{"compound": "MoMnC", "space_group": "#43", "method": "r²SCAN", "calculated density [g cm⁻³]": 7.65, "energy relative to the most stable decomposition products [meV/atom]": 28, "cohesive energy (E_coh) [eV per atom]": 5.58, "electronic DOS g(E_F) [per eV per atom]": 0.32}
{"compound": "NbWMn6", "space_group": "#123", "method": "r²SCAN", "calculated density [g cm⁻³]": 8.50, "energy relative to the most stable decomposition products [meV/atom]": 131, "cohesive energy (E_coh) [eV per atom]": 4.11, "electronic DOS g(E_F) [per eV per atom]": 0.71}